Simulation summary

1. R3m InGaZnO<sub>4</sub> with 11.1% of the Ga atoms replaced by Te (1.4×10²¹ cm⁻³), crystal with Ga and Zn in separate layers, periodic array of neutral dopants, at the undoped r2SCAN lattice, site symmetry m, no spin-orbit coupling: TASK on r2SCAN geometries (remark: not checked against measurements; another form is close in energy, and other methods may prefer it) calculated average energy of the spin-majority Te p gap state, referenced to the valence-band maximum 1.72 eV, calculated bottom of the majority-spin tellurium p level in the gap above the valence band edge 1.67 eV, calculated upper edge of the majority-spin tellurium p level in the band gap above the valence-band maximum 1.75 eV, electron filling of the majority-spin tellurium p level in the bandgap 100 %, Te site projection of the spin-majority Te p-derived gap state 51 %